| compound | space group | method | θD from elastic constants [K] |
|---|---|---|---|
| KLi4NBr2 | R-3m | PBEsol | 313.7 |
| BeHg2Zn2Te5 | R3m | PBEsol | 186.7 |